Simulation summary

[HSEsol] ordered Sc0.5In0.5N in P4/mmm: calculated bandgap energy = 1.62 eV
[rigid-ion Morse (force field)] GeSi2O6 in C2, -0.8% biaxial strain in the (100) plane: volume per atom = 13.6 Å³ per atom